Computed values

[HSE12s] ordered Hg0.5Zn0.5Te in No. 122, (110) surface, 11.1 Å film: calculated E_g^dir = 1.762 eV
[DFT-r2SCAN] CaCu2Mg2 in No. 12: shortest interatomic contact = 2.429 Å
[HSEsol] Ag3Pt2Sc3 in No. 189: DOS near E_F (about ±0.2 eV) = 0.556 states/eV per atom
[DFT-r2SCAN] Mn5FeCo6 in Cmmm: DOS near E_F (about ±0.4 eV) = 0.731 states/eV per atom, spin polarisation near the Fermi level = 58.99 %, maximum local spin moment = 3.118 μB
[DFT-PBEsol] AlCNNb in No. 156, neutral native niobium interstitial, 36-atom cell, from the pure elements (remark: doubtful: a reported test of magnetic order or of stability may not show what is said of it): formation energy E_f = 1.22 eV
[DFT-HSE06] TaRu3IrCo3 in P-4m2, neutral Ta-on-Co antisite (next to 2 Co, 2 Ir, 6 Ru and 2 Ta), 32-atom cell: DOS near E_F (about ±0.4 eV) = 0.621 states/eV per atom
[DFT-r2SCAN] Mo2RhTa3, (010)-oriented slab, about 13 Å thick ({110} on the underlying cubic axes), with Mn for the outermost Mo: DOS near E_F (about ±0.2 eV) = 0.723 states/eV per atom
[optPBE-vdW] IrMgP in No. 189, arsenic replacing phosphorus (next to 3 Ir and 6 Mg), 11.1% As: DOS near E_F (about ±0.4 eV) = 0.290 states/eV per atom